- reaction Rh(C2H4)2(acac)* → Rh(C2H4)(acac)* + C2H4* on Rh(111) precovered with 5.7 NH per nm², 1.57 nm² cell, acac: acetylacetonate: rev-vdW-DF2 (remark: this method missed its lab check on clean surfaces' barriers; the barrier may be far too high, as the path may not begin at the reactant's lowest pose; DFT didn't follow the whole path) activation barrier from the adsorbed reactant 1.26 eV
- H atom transfer from adsorbed CH3CCH2 to the Al-terminated NiAl(100) surface, leaving CH2CCH2*: optB88-vdW//rev-vdW-DF2 (remark: the same calculation in rev-vdW-DF2 missed its lab check) activation barrier from the adsorbed reactant 1.00 eV
- surface reaction HCHO(ads) → CH2(ads) + O(ads) on Cp-covered Ru(0001) (1.9 Cp nm⁻²), in-plane cell area 1.59 nm²: rev-vdW-DF2 (remark: this method missed its lab check on clean surfaces' barriers) activation barrier from the adsorbed reactant 0.92 eV, reverse activation barrier from the separately adsorbed products 1.91 eV
- decomposition of Si3H8* to SiH3SiHSiH3* + H* over Co/Si-terminated CoSi(100) in the presence of coadsorbed CO (3.4 nm⁻²), in-plane cell area 1.17 nm²: rev-vdW-DF2 (remark: this method missed its lab check on clean surfaces' barriers; it may split as it lands; the barrier may be too low, as DFT didn't follow the whole path) activation barrier from the adsorbed reactant 0.14 eV